Relaxed structures from a DFT study of Ta(CH3)3Cl2 adsorbed on Si-terminated TaSi2(10-12) precovered with 3.9 N(CH3)2 per nm²

They can include metastable forms and reference structures, such as a clean host or a free molecule. Learned potentials proposed many of the starting structures, and made any amorphous part.

A slab (C15Cl2H45N6Si60Ta28), relaxed in rev-vdW-DF2 with the first 45 atoms held:
156
Lattice="14.3049 0 0 -4.6427 10.6756 0 0 0 30" pbc="T T F"
Si 10.787 1.638 6
Si 6.519 2.264 6.038
Si -0.298 5.197 6
Si 9.74 5.822 6.038
Si 2.923 8.755 6
Si -1.344 9.381 6.038
Si 13.721 0.529 6.488
Si 2.636 4.087 6.488
Si 5.857 7.646 6.488
Ta 8.317 0.564 6.88
Si 4.068 1.101 6.86
Ta 11.538 4.123 6.88
Si 7.289 4.66 6.86
Ta 0.454 7.681 6.88
Si 10.509 8.218 6.86
Ta 0.257 3.004 7.31
Ta 3.478 6.563 7.31
Ta 6.698 10.121 7.31
Ta 1.67 0.107 7.74
Ta 4.891 3.665 7.74
Ta 8.112 7.224 7.74
Si 9.069 3.049 7.759
Si -2.015 6.607 7.759
Si 1.205 10.166 7.759
Si 12.182 1.921 8.132
Si 1.098 5.48 8.132
Si 4.319 9.038 8.132
Si 6.761 2.045 8.581
Si 2.493 2.671 8.62
Si 9.981 5.604 8.581
Si 5.714 6.229 8.62
Si -1.103 9.162 8.581
Si 8.935 9.788 8.62
Si 9.695 0.936 9.069
Si -1.389 4.494 9.069
Si 1.831 8.053 9.069
Si 0.042 1.508 9.442
Si 3.263 5.067 9.442
Si 6.483 8.625 9.442
Ta 4.291 0.971 9.461
Ta 7.512 4.53 9.461
Ta 10.733 8.088 9.461
Ta 10.536 3.411 9.891
Ta -0.548 6.97 9.891
Ta 2.672 10.528 9.891
Ta 11.948 0.527 10.296
Si 5.035 3.44 10.286
Ta 0.861 4.085 10.293
Si 8.273 7.019 10.3
Ta 4.081 7.636 10.287
Si -2.815 10.554 10.297
Si 8.187 2.309 10.701
Si 11.402 5.866 10.718
Si 0.311 9.425 10.721
Si 4.902 10.18 11.131
Si 2.68 2.472 11.229
Si 12.767 3.077 11.188
Si 1.695 6.633 11.19
Si 9.139 9.597 11.21
Si 5.891 6.066 11.296
Si 5.655 1.355 11.719
Si 8.926 4.909 11.731
Si -2.175 8.474 11.734
Ta 0.292 1.409 12
Ta 3.518 4.963 11.995
Ta 6.75 8.556 11.969
Si 10.357 1.906 12.193
Si -0.739 5.467 12.203
Si 2.494 9.029 12.198
Ta 6.511 3.805 12.321
Ta 3.291 0.259 12.368
Ta 9.752 7.381 12.355
Si 12.199 0.377 12.911
Ta 7.898 0.867 12.861
Si 1.078 3.898 12.89
Ta 11.167 4.373 12.894
Si 4.307 7.436 12.927
Ta 0.083 7.941 12.883
Si 4.114 2.7 13.165
Si -3.769 9.794 13.161
Si 7.353 6.335 13.276
Si 5.101 9.873 13.517
Si 8.725 3.251 13.558
Si -2.333 6.796 13.581
Si 0.889 10.318 13.591
Si 13.043 2.702 13.843
Si 1.845 6.12 13.832
N 6.668 0.435 14.828
N -1.244 7.58 14.848
N 9.889 3.842 14.862
N 6.964 6.4 14.981
H -2.016 9.566 14.973
H 10.499 1.804 15.1
H 5.675 2.3 15.052
H 6.202 4.448 15.125
H 2.287 3.555 15.243
H 9.352 5.87 15.223
H 7.726 8.35 15.222
H 2.921 9.217 15.185
H 14.14 0.324 15.301
H -0.475 5.659 15.31
N -0.837 2.314 15.513
N 2.277 5.652 15.482
C -1.687 8.751 15.628
C 6.179 1.545 15.666
C 10.198 2.665 15.711
C 6.167 5.407 15.666
H 5.107 5.718 15.725
C 2.624 10.114 15.741
H 1.108 1.463 15.808
C 9.62 4.968 15.778
C -0.81 6.565 15.825
C 7.096 7.62 15.752
C 0.03 1.217 15.912
H 6.107 8.088 15.939
C 2.618 4.325 15.954
H 3.707 4.19 16.113
H 7.032 2.021 16.179
H -1.64 4.11 16.241
H 2.077 7.624 16.166
H -0.836 9.119 16.229
H 3.52 10.544 16.218
H 9.306 2.386 16.305
H -2.516 8.478 16.308
H 5.466 1.174 16.427
H 11.004 2.914 16.409
H 10.533 5.168 16.364
H 0.019 6.961 16.427
C -0.936 3.328 16.549
H 8.806 4.715 16.483
H -1.644 6.312 16.506
C 2.511 6.67 16.489
H 1.901 9.834 16.531
H 5.935 10.352 16.587
H 6.535 5.246 16.699
H 3.589 6.838 16.682
H 7.552 7.403 16.74
H 0.037 3.812 16.758
H 2.122 4.13 16.924
H -0.16 0.956 16.969
H 11.792 0.856 17.15
C 6.566 10.649 17.445
H 13.01 2.887 17.499
H 2.048 6.387 17.454
H 7.268 9.816 17.639
H 8.118 2.118 18.558
H 7.298 0.534 18.748
Cl 4.409 8.833 18.831
C 8.088 1.186 19.145
Ta 10.027 0.246 19.207
Cl 10.965 2.341 19.619
H 7.826 1.46 20.183
H 6.761 9.281 20.878
C 6.13 10.164 21.075
H 11.36 0.228 21.636
H 5.283 9.832 21.698

A slab (C15Cl2H45N6Si60Ta28), relaxed in rev-vdW-DF2 with the first 45 atoms held:
156
Lattice="14.3049 0 0 -4.6427 10.6756 0 0 0 30" pbc="T T F"
Si 10.787 1.638 6
Si 6.519 2.264 6.038
Si -0.298 5.197 6
Si 9.74 5.822 6.038
Si 2.923 8.755 6
Si -1.344 9.381 6.038
Si 13.721 0.529 6.488
Si 2.636 4.087 6.488
Si 5.857 7.646 6.488
Ta 8.317 0.564 6.88
Si 4.068 1.101 6.86
Ta 11.538 4.123 6.88
Si 7.289 4.66 6.86
Ta 0.454 7.681 6.88
Si 10.509 8.218 6.86
Ta 0.257 3.004 7.31
Ta 3.478 6.563 7.31
Ta 6.698 10.121 7.31
Ta 1.67 0.107 7.74
Ta 4.891 3.665 7.74
Ta 8.112 7.224 7.74
Si 9.069 3.049 7.759
Si -2.015 6.607 7.759
Si 1.205 10.166 7.759
Si 12.182 1.921 8.132
Si 1.098 5.48 8.132
Si 4.319 9.038 8.132
Si 6.761 2.045 8.581
Si 2.493 2.671 8.62
Si 9.981 5.604 8.581
Si 5.714 6.229 8.62
Si -1.103 9.162 8.581
Si 8.935 9.788 8.62
Si 9.695 0.936 9.069
Si -1.389 4.494 9.069
Si 1.831 8.053 9.069
Si 0.042 1.508 9.442
Si 3.263 5.067 9.442
Si 6.483 8.625 9.442
Ta 4.291 0.971 9.461
Ta 7.512 4.53 9.461
Ta 10.733 8.088 9.461
Ta 10.536 3.411 9.891
Ta -0.548 6.97 9.891
Ta 2.672 10.528 9.891
Ta 11.948 0.527 10.296
Si 5.035 3.44 10.286
Ta 0.861 4.085 10.293
Si 8.273 7.019 10.3
Ta 4.081 7.636 10.287
Si -2.815 10.554 10.297
Si 8.187 2.309 10.701
Si 11.402 5.866 10.718
Si 0.311 9.425 10.721
Si 4.902 10.18 11.131
Si 2.68 2.472 11.229
Si 12.767 3.077 11.188
Si 1.695 6.633 11.189
Si 9.139 9.597 11.21
Si 5.891 6.065 11.296
Si 5.655 1.355 11.719
Si 8.927 4.909 11.731
Si -2.175 8.474 11.734
Ta 0.292 1.409 12
Ta 3.518 4.963 11.995
Ta 6.75 8.555 11.969
Si 10.358 1.906 12.193
Si -0.739 5.467 12.203
Si 2.494 9.028 12.198
Ta 6.511 3.805 12.321
Ta 3.291 0.259 12.369
Ta 9.752 7.38 12.355
Si 12.199 0.377 12.912
Ta 7.898 0.866 12.861
Si 1.078 3.898 12.89
Ta 11.167 4.373 12.894
Si 4.308 7.435 12.927
Ta 0.083 7.941 12.882
Si 4.114 2.7 13.165
Si -3.769 9.794 13.161
Si 7.353 6.334 13.275
Si 5.101 9.873 13.516
Si 8.726 3.251 13.558
Si -2.333 6.796 13.58
Si 0.889 10.318 13.591
Si 13.046 2.704 13.843
Si 1.844 6.12 13.831
N 6.668 0.434 14.829
N -1.244 7.58 14.847
N 9.889 3.842 14.862
N 6.963 6.397 14.98
H -2.017 9.566 14.973
H 10.499 1.805 15.1
H 5.674 2.299 15.055
H 6.205 4.444 15.123
H 2.286 3.554 15.242
H 9.352 5.87 15.223
H 7.722 8.348 15.222
H 2.922 9.216 15.184
H 14.151 0.33 15.303
H -0.475 5.659 15.31
N -0.832 2.318 15.513
N 2.275 5.651 15.482
C -1.687 8.751 15.628
C 6.18 1.544 15.668
C 10.199 2.665 15.711
C 6.168 5.402 15.664
H 5.108 5.711 15.723
C 2.626 10.113 15.741
H 1.118 1.475 15.796
C 9.62 4.968 15.778
C -0.81 6.565 15.824
C 7.093 7.616 15.751
C 0.042 1.226 15.91
H 6.103 8.082 15.939
C 2.618 4.324 15.953
H 3.706 4.19 16.111
H 7.033 2.02 16.18
H -1.642 4.11 16.242
H 2.076 7.623 16.164
H -0.836 9.119 16.229
H 3.522 10.543 16.218
H 9.307 2.386 16.306
H -2.516 8.478 16.308
H 5.467 1.172 16.429
H 11.005 2.914 16.408
H 10.533 5.168 16.364
H 0.019 6.961 16.427
C -0.935 3.332 16.549
H 8.806 4.715 16.483
H -1.645 6.313 16.506
C 2.511 6.67 16.487
H 1.903 9.832 16.531
H 5.958 10.349 16.559
H 6.537 5.241 16.698
H 3.59 6.838 16.678
H 7.549 7.4 16.739
H 0.036 3.82 16.757
H 2.121 4.128 16.924
H -0.139 0.968 16.969
H 11.803 0.863 17.122
C 6.593 10.645 17.413
H 13.015 2.889 17.499
H 2.051 6.386 17.454
H 7.309 9.821 17.592
H 8.128 2.056 18.569
H 7.33 0.462 18.767
Cl 4.472 8.787 18.801
Ta 10.068 0.207 19.189
C 8.118 1.122 19.155
Cl 10.982 2.309 19.617
H 7.865 1.392 20.197
H 6.833 9.233 20.825
C 6.202 10.112 21.04
H 11.436 0.173 21.598
H 5.365 9.771 21.672

A slab (C15Cl2H45N6Si60Ta28), relaxed in rev-vdW-DF2 with the first 45 atoms held:
156
Lattice="14.3049 0 0 -4.6427 10.6756 0 0 0 30" pbc="T T F"
Si 10.787 1.638 6
Si 6.519 2.264 6.038
Si -0.298 5.197 6
Si 9.74 5.822 6.038
Si 2.923 8.755 6
Si -1.344 9.381 6.038
Si 13.721 0.529 6.488
Si 2.636 4.087 6.488
Si 5.857 7.646 6.488
Ta 8.317 0.564 6.88
Si 4.068 1.101 6.86
Ta 11.538 4.123 6.88
Si 7.289 4.66 6.86
Ta 0.454 7.681 6.88
Si 10.509 8.218 6.86
Ta 0.257 3.004 7.31
Ta 3.478 6.563 7.31
Ta 6.698 10.121 7.31
Ta 1.67 0.107 7.74
Ta 4.891 3.665 7.74
Ta 8.112 7.224 7.74
Si 9.069 3.049 7.759
Si -2.015 6.607 7.759
Si 1.205 10.166 7.759
Si 12.182 1.921 8.132
Si 1.098 5.48 8.132
Si 4.319 9.038 8.132
Si 6.761 2.045 8.581
Si 2.493 2.671 8.62
Si 9.981 5.604 8.581
Si 5.714 6.229 8.62
Si -1.103 9.162 8.581
Si 8.935 9.788 8.62
Si 9.695 0.936 9.069
Si -1.389 4.494 9.069
Si 1.831 8.053 9.069
Si 0.042 1.508 9.442
Si 3.263 5.067 9.442
Si 6.483 8.625 9.442
Ta 4.291 0.971 9.461
Ta 7.512 4.53 9.461
Ta 10.733 8.088 9.461
Ta 10.536 3.411 9.891
Ta -0.548 6.97 9.891
Ta 2.672 10.528 9.891
Ta 11.943 0.516 10.268
Ta 0.861 4.086 10.299
Si 8.293 7.006 10.348
Ta 4.096 7.633 10.293
Si -2.825 10.561 10.279
Si 5.071 3.468 10.351
Si 8.16 2.31 10.713
Si 11.394 5.862 10.729
Si 0.316 9.427 10.678
Si 4.886 10.208 11.147
Si 12.769 3.074 11.168
Si 1.703 6.635 11.162
Si 9.098 9.545 11.194
Si 2.679 2.502 11.281
Si 5.881 5.994 11.257
Si 8.961 4.844 11.724
Si -2.161 8.46 11.673
Si 5.663 1.375 11.773
Ta 6.704 8.592 11.942
Ta 0.283 1.416 11.983
Ta 3.508 4.986 11.998
Si 10.381 1.873 12.133
Si 2.459 8.986 12.114
Si -0.687 5.431 12.202
Ta 3.299 0.237 12.314
Ta 6.588 3.784 12.501
Ta 9.722 7.357 12.532
Ta 7.918 0.779 12.823
Ta 0.069 7.941 12.797
Si 12.15 0.327 12.851
Si 1.119 3.9 12.926
Ta 11.217 4.402 12.937
Si 4.288 7.56 12.911
Si -3.687 9.879 13.011
Si 7.25 6.494 13.176
Si 4.058 2.779 13.341
Si -2.234 6.822 13.465
Si 0.902 10.261 13.504
Si 8.891 2.95 13.661
Si 12.951 2.505 13.816
Si 1.864 6.188 13.82
Si 5.259 10.008 13.83
H 6.188 3.338 14.446
H 2.47 0.849 14.648
N 6.697 0.067 14.832
Ta 8.69 5.176 14.758
N -1.254 7.604 14.78
H 2.877 8.794 14.869
H -2.195 9.497 14.912
C 6.783 6.835 15.031
H 8.748 10.539 15.014
N 3.662 2.542 15.054
C 6.81 4.068 15.078
H 5.712 6.586 15.076
Cl 9.634 7.554 15.136
H 6.967 7.912 15.087
H -0.503 5.696 15.227
H 10.425 1.617 15.318
H 5.69 1.804 15.371
C 2.87 1.419 15.504
N 13.271 1.939 15.465
Cl 10.974 4.602 15.453
H 6.05 4.702 15.538
N 2.251 5.765 15.53
H 1.164 3.967 15.648
C -1.687 8.772 15.554
C 2.493 9.546 15.562
N 5.578 10.189 15.576
C -0.736 6.634 15.745
C 13.565 0.565 15.841
C 6.255 1.013 15.848
H 7.16 3.344 15.823
H 3.707 7.246 15.802
H 4.146 4.389 15.944
H 7.248 6.397 15.938
H -0.796 9.256 15.991
C 10.207 0.876 16.098
H 1.989 1.772 16.073
H 1.64 9.117 16.121
H 0.309 0.444 16.174
H 3.441 0.73 16.153
C 4.108 3.325 16.196
H 0.178 7.04 16.201
C 1.506 4.789 16.297
H 3.276 9.824 16.277
H 7.121 1.419 16.396
H -1.103 3.845 16.374
C 3.028 6.625 16.397
H 5.339 8.244 16.39
H -2.373 8.472 16.365
H -1.485 6.431 16.532
H 5.598 0.51 16.585
H 9.233 1.135 16.564
C -1.018 2.79 16.643
H 5.086 3.014 16.593
H 12.919 0.25 16.681
C 5.639 9.252 16.683
H 0.629 5.206 16.821
H 10.978 0.986 16.88
H 3.401 3.176 17.022
C 8.577 5.105 17.032
H 2.408 7.294 17.03
H 2.134 4.377 17.096
H 3.642 6.019 17.092
H 6.658 9.192 17.119
H -0.075 2.651 17.208
H 12.455 2.543 17.332
H 8.89 4.082 17.306
H 7.58 5.261 17.481
H 9.278 5.802 17.516
H 4.962 9.576 17.499

A slab (C15Cl2H45N6Si60Ta28), relaxed in rev-vdW-DF2 with the first 45 atoms held:
156
Lattice="14.3049 0 0 -4.6427 10.6756 0 0 0 30" pbc="T T F"
Si 10.787 1.638 6
Si 6.519 2.264 6.038
Si -0.298 5.197 6
Si 9.74 5.822 6.038
Si 2.923 8.755 6
Si -1.344 9.381 6.038
Si 13.721 0.529 6.488
Si 2.636 4.087 6.488
Si 5.857 7.646 6.488
Ta 8.317 0.564 6.88
Si 4.068 1.101 6.86
Ta 11.538 4.123 6.88
Si 7.289 4.66 6.86
Ta 0.454 7.681 6.88
Si 10.509 8.218 6.86
Ta 0.257 3.004 7.31
Ta 3.478 6.563 7.31
Ta 6.698 10.121 7.31
Ta 1.67 0.107 7.74
Ta 4.891 3.665 7.74
Ta 8.112 7.224 7.74
Si 9.069 3.049 7.759
Si -2.015 6.607 7.759
Si 1.205 10.166 7.759
Si 12.182 1.921 8.132
Si 1.098 5.48 8.132
Si 4.319 9.038 8.132
Si 6.761 2.045 8.581
Si 2.493 2.671 8.62
Si 9.981 5.604 8.581
Si 5.714 6.229 8.62
Si -1.103 9.162 8.581
Si 8.935 9.788 8.62
Si 9.695 0.936 9.069
Si -1.389 4.494 9.069
Si 1.831 8.053 9.069
Si 0.042 1.508 9.442
Si 3.263 5.067 9.442
Si 6.483 8.625 9.442
Ta 4.291 0.971 9.461
Ta 7.512 4.53 9.461
Ta 10.733 8.088 9.461
Ta 10.536 3.411 9.891
Ta -0.548 6.97 9.891
Ta 2.672 10.528 9.891
Ta 11.948 0.527 10.296
Si 5.035 3.44 10.286
Ta 0.861 4.085 10.294
Si 8.274 7.019 10.298
Ta 4.081 7.637 10.288
Si -2.815 10.554 10.297
Si 8.188 2.309 10.702
Si 11.403 5.865 10.718
Si 0.311 9.425 10.721
Si 4.901 10.181 11.133
Si 2.68 2.473 11.229
Si 12.768 3.076 11.189
Si 1.695 6.634 11.19
Si 9.139 9.597 11.21
Si 5.889 6.065 11.293
Si 5.655 1.355 11.719
Si 8.929 4.907 11.729
Si -2.174 8.475 11.733
Ta 0.293 1.41 12.001
Ta 3.518 4.964 11.996
Ta 6.75 8.556 11.968
Si 10.358 1.906 12.194
Si -0.738 5.468 12.204
Si 2.494 9.03 12.201
Ta 6.511 3.806 12.319
Ta 3.291 0.259 12.369
Ta 9.753 7.38 12.351
Si 12.2 0.377 12.912
Ta 7.898 0.868 12.863
Si 1.081 3.902 12.894
Ta 11.169 4.371 12.895
Si 4.307 7.436 12.928
Ta 0.083 7.943 12.883
Si 4.114 2.7 13.166
Si -3.767 9.792 13.16
Si 7.361 6.327 13.261
Si 5.098 9.87 13.518
Si 8.726 3.253 13.56
Si -2.333 6.795 13.579
Si 0.889 10.323 13.593
Si 13.052 2.707 13.847
Si 1.85 6.132 13.831
N 6.665 0.444 14.83
N -1.246 7.577 14.849
N 9.893 3.839 14.864
H 5.697 2.324 15.049
N 6.996 6.401 14.97
H -2.018 9.562 14.978
H 10.471 1.79 15.103
H 6.114 4.5 15.102
H 9.375 5.871 15.219
H 7.831 8.322 15.177
H 2.925 9.23 15.197
H -0.133 0.336 15.278
H 2.32 3.585 15.258
H -0.479 5.653 15.308
N -0.824 2.316 15.516
N 2.28 5.683 15.488
C -1.692 8.745 15.633
C 6.176 1.555 15.666
C 10.196 2.659 15.713
C 6.19 5.435 15.679
C 7.213 7.607 15.74
C 9.636 4.97 15.777
H 5.162 5.814 15.834
C -0.818 6.557 15.825
C 2.61 10.123 15.751
C 0.032 1.214 15.92
H 1.112 1.467 15.861
C 2.637 4.362 15.969
H 6.248 8.105 15.979
H 3.727 4.243 16.132
H 7.027 2.012 16.201
H 2.022 7.648 16.165
H -0.844 9.11 16.239
H 9.312 2.399 16.326
H -1.628 4.107 16.255
H -2.526 8.471 16.308
H 3.489 10.56 16.253
H 5.441 1.189 16.409
H 11.024 2.894 16.39
H 10.554 5.166 16.358
H 0.006 6.951 16.435
H 8.824 4.725 16.486
H -1.657 6.303 16.5
C 2.498 6.714 16.484
H 1.873 9.837 16.525
C -0.943 3.31 16.566
H 6.621 5.203 16.674
H 3.575 6.926 16.652
H 7.725 7.373 16.694
H 5.674 10.413 16.716
H 0.03 3.777 16.814
H 7.456 10.34 16.806
H 2.138 4.164 16.937
H -0.194 0.925 16.963
C 6.541 10.529 17.385
H 12.973 2.851 17.497
H 2.067 6.418 17.461
H 11.209 0.908 17.726
H 5.345 6.966 18.384
H 6.948 6.649 19.12
C 6.03 7.248 19.201
Cl 8.701 9.061 19.2
Ta 6.393 9.369 19.181
Cl 4.076 9.686 19.152
H 5.529 7 20.154
H 10.627 0.738 20.938
C 6.448 10.42 21.054
H 7.467 10.544 21.444
H 5.849 9.861 21.793

A slab (C15Cl2H45N6Si60Ta28), relaxed in rev-vdW-DF2 with the first 45 atoms held:
156
Lattice="14.3049 0 0 -4.6427 10.6756 0 0 0 30" pbc="T T F"
Si 10.787 1.638 6
Si 6.519 2.264 6.038
Si -0.298 5.197 6
Si 9.74 5.822 6.038
Si 2.923 8.755 6
Si -1.344 9.381 6.038
Si 13.721 0.529 6.488
Si 2.636 4.087 6.488
Si 5.857 7.646 6.488
Ta 8.317 0.564 6.88
Si 4.068 1.101 6.86
Ta 11.538 4.123 6.88
Si 7.289 4.66 6.86
Ta 0.454 7.681 6.88
Si 10.509 8.218 6.86
Ta 0.257 3.004 7.31
Ta 3.478 6.563 7.31
Ta 6.698 10.121 7.31
Ta 1.67 0.107 7.74
Ta 4.891 3.665 7.74
Ta 8.112 7.224 7.74
Si 9.069 3.049 7.759
Si -2.015 6.607 7.759
Si 1.205 10.166 7.759
Si 12.182 1.921 8.132
Si 1.098 5.48 8.132
Si 4.319 9.038 8.132
Si 6.761 2.045 8.581
Si 2.493 2.671 8.62
Si 9.981 5.604 8.581
Si 5.714 6.229 8.62
Si -1.103 9.162 8.581
Si 8.935 9.788 8.62
Si 9.695 0.936 9.069
Si -1.389 4.494 9.069
Si 1.831 8.053 9.069
Si 0.042 1.508 9.442
Si 3.263 5.067 9.442
Si 6.483 8.625 9.442
Ta 4.291 0.971 9.461
Ta 7.512 4.53 9.461
Ta 10.733 8.088 9.461
Ta 10.536 3.411 9.891
Ta -0.548 6.97 9.891
Ta 2.672 10.528 9.891
Ta 11.969 0.531 10.299
Si 5.025 3.454 10.308
Ta 0.873 4.06 10.278
Si 8.289 7.01 10.323
Ta 4.079 7.638 10.269
Si -2.782 10.577 10.357
Si 8.161 2.302 10.693
Si 11.388 5.864 10.701
Si 0.308 9.427 10.716
Si 12.761 3.11 11.147
Si 5.91 6.033 11.176
Si 1.674 6.618 11.157
Si 4.928 10.197 11.16
Si 9.095 9.544 11.263
Si 2.709 2.465 11.388
Si 8.859 4.938 11.741
Si -2.142 8.389 11.723
Si 5.672 1.367 11.758
Ta 0.263 1.479 11.943
Ta 3.513 4.993 11.965
Ta 6.715 8.52 12.018
Si 10.313 1.901 12.136
Si -0.701 5.444 12.121
Si 2.537 8.989 12.14
Ta 6.518 3.814 12.348
Ta 9.775 7.317 12.47
Ta 3.299 0.15 12.561
Ta 7.975 0.792 12.841
Ta 11.108 4.367 12.799
Si 12.183 0.531 12.903
Si 1.103 3.997 12.893
Si 4.388 7.588 12.851
Ta 0.137 7.948 12.907
Si 7.217 6.234 13.18
Si -3.823 10.059 13.175
Si 4.209 2.92 13.353
Si 8.746 3.164 13.528
Si 1.036 10.32 13.46
Si -2.186 6.449 13.683
Si -1.212 2.892 13.803
Si 2.334 6.593 13.823
Si 5.421 10.131 13.903
H 3.401 0.92 14.46
Ta -2.413 8.676 14.745
N 6.745 0.252 14.805
H 1.809 2.294 14.908
N 9.657 3.875 14.908
H 6.178 2.258 15.05
Cl 9.721 7.452 15.017
H 7.35 8.374 14.982
H 8.91 10.069 15.036
C -4.329 10.317 15.03
N 3.77 3.062 15.062
H 4.994 6.499 15.136
H 2.642 8.894 15.098
C -1.415 10.651 15.091
H 0.473 0.717 15.156
H 10.774 2.081 15.158
H 8.252 5.434 15.312
H -0.353 4.918 15.422
Cl -0.147 7.996 15.392
C 2.415 2.946 15.548
H 5.492 4.205 15.533
N 2.893 6.474 15.512
N -0.885 2.878 15.555
H 1.927 3.94 15.555
N 5.941 9.811 15.576
H -0.465 10.537 15.628
C 6.447 1.398 15.664
C 2.481 9.805 15.684
H 2.508 0.397 15.809
C 10.331 2.887 15.755
C 8.886 4.718 15.843
C 4.253 6.874 15.863
H 4.359 7.969 15.925
C 6.92 8.793 15.898
H -3.904 9.825 15.931
C 4.605 3.768 16.019
H 12.676 0.983 16.107
H 7.35 1.66 16.244
C -0.661 4.174 16.172
H 3.391 10.056 16.225
H 11.112 3.393 16.334
H 5.632 1.163 16.372
H 1.679 9.616 16.416
H 9.608 2.458 16.471
H 8.222 4.07 16.451
H 4.028 4.579 16.473
H 9.566 5.255 16.52
H 1.056 6.074 16.48
H 6.476 7.956 16.473
H 7.734 9.208 16.523
H 9.414 0.569 16.593
C 13.142 1.867 16.556
H 2.395 2.548 16.582
H -1.57 4.571 16.675
C 2.075 6.385 16.713
H 4.937 3.1 16.836
H 4.528 6.456 16.848
C 5.483 10.441 16.799
H 0.133 4.101 16.938
C -2.533 8.516 17.008
H -0.244 1.547 17.09
H -2.29 7.465 17.24
H 10.98 0.205 17.35
H 12.451 2.257 17.329
H 2.023 7.353 17.252
H 2.506 5.647 17.417
H -3.514 8.719 17.472
H -1.785 9.146 17.517
H 5.009 9.707 17.483
